[PBE0] HfGeTiSiO8 [I-4m2] (remark: doubtful: it includes the strain energy of another functional's geometry): excess enthalpy over a mechanical mixture of I-4m2 HfGeSi2O8 and I-4m2 HfGeTi2O8 = 88.40 meV/atom